{"formula": "Mn3Fe3Ga2", "sg": "P-4m2", "xc": "r²SCAN", "calculated VBM–CBM gap [eV]": 0.00}
{"formula": "Er3CuGe3", "sg": "C2/m", "xc": "r²SCAN", "remark": "4f levels left out", "calculated VBM–CBM gap [eV]": 0.00}
{"formula": "Ca-Mg-Sn compound Ca3Mg7Sn4", "sg": "#12", "xc": "HSE06", "calculated VBM–CBM gap [eV]": 0.00}
{"formula": "CO2 phase I", "xc": "HSE06", "calculated VBM–CBM gap [eV]": 8.73}
{"formula": "potassium lutetium telluride KLuTe2", "sg": "#166", "xc": "HSE06", "calculated VBM–CBM gap [eV]": 2.00}
{"formula": "strontium antimonide Sr3Sb4", "sg": "#43", "xc": "HSE06", "calculated VBM–CBM gap [eV]": 0.69}
{"formula": "Tl2TiGe3O9", "sg": "#176", "xc": "HSE06", "calculated VBM–CBM gap [eV]": 4.13}
{"formula": "BaMg3GeN4", "sg": "#8", "xc": "HSE06", "calculated VBM–CBM gap [eV]": 2.78}
{"formula": "scandium hafnium nitride Sc5HfN5", "sg": "#12", "xc": "r2SCAN+rVV10", "calculated VBM–CBM gap [eV]": 0.00}
{"formula": "Cu2ZnSnTe3Se", "sg": "#1", "xc": "HSE06", "calculated VBM–CBM gap [eV]": 0.58}
{"formula": "Sc-Ni-Al compound Sc3Ni2Al4", "sg": "#63", "xc": "r²SCAN", "calculated VBM–CBM gap [eV]": 0.00}
{"formula": "cadmium titanium oxide Cd2TiO4", "sg": "#55", "xc": "HSE06", "calculated VBM–CBM gap [eV]": 3.10}
{"formula": "bismuth aluminum nitride BiAl31N32", "sg": "#215", "xc": "HSE06", "calculated VBM–CBM gap [eV]": 1.59}
{"formula": "hafnium titanium oxide Hf3TiO8", "sg": "#121", "xc": "HSE06", "calculated VBM–CBM gap [eV]": 5.25}
{"formula": "Cu8Sn3GeS12", "sg": "#1", "xc": "HSE06", "calculated VBM–CBM gap [eV]": 0.91}
{"formula": "AgCuZrTe3", "sg": "C2/m", "xc": "HSE06", "calculated VBM–CBM gap [eV]": 0.60}
{"formula": "cerium indium oxide Ce2InO2", "sg": "#139", "xc": "HSE06", "calculated VBM–CBM gap [eV]": 0.00}
{"formula": "lanthanum gallium nitride La2GaN", "sg": "#63", "xc": "HSE06", "calculated VBM–CBM gap [eV]": 0.00}
{"formula": "BaPbO3", "sg": "Imma", "xc": "r²SCAN", "calculated VBM–CBM gap [eV]": 0.29}
{"formula": "K2Ti2O5", "sg": "C2/m", "xc": "HSE06", "calculated VBM–CBM gap [eV]": 5.05}
{"formula": "potassium gallium telluride KGaTe", "sg": "#63", "xc": "r2SCAN+rVV10", "calculated VBM–CBM gap [eV]": 0.00}
{"formula": "Sb3AsTe6", "sg": "#160", "xc": "r2SCANh", "calculated VBM–CBM gap [eV]": 0.61}
{"formula": "LaCuTeS", "sg": "#14", "xc": "HSE06", "calculated VBM–CBM gap [eV]": 1.06}
{"formula": "Sc2(CN2)3", "sg": "#167", "xc": "HSE06", "calculated VBM–CBM gap [eV]": 4.67}